Compound, Symmetry, Functional, Remark, Result
orthorhombic zinc tantalate, Imm2, GGA-PBEsol, doubtful, conduction-band effective mass 0.79 m0
orthorhombic Zn4GaSi, Pmmm, LDA, doubtful: it includes the strain energy of another functional's geometry, E_form 0.14 eV per atom
Au2N2C2SO, Pm, HSE06+D3, -, calculated direct band gap 3.320 eV
Ba2SrMg, Cmmm, r²SCAN, -, a-axis lattice constant 6.263 Å; cell length b 6.265 Å; lattice parameter c 10.59 Å; calculated density 3.090 g/cc; average distance from each atom to its closest neighbor 3.926 Å; average nearest-neighbor distance around Ba (CN = 13) 4.221 Å